DFT results

Crystal; Functional; Remark; Migration barrier of the pair of substitutional Ga and a vacancy on Al sites (along [001]) [eV]; Migration barrier of the pair of substitutional Ga and a vacancy on Al sites (along [1-20]) [eV]; Migration barrier of the Ga interstitial or interstitialcy (along [001]) [eV]
diffusion of Ga along the fcc Al Σ5 (210)[001] symmetric tilt GB; GGA-PBEsol; the same calculation in r2SCAN missed its lab check; 0.46; 0.49; 0.40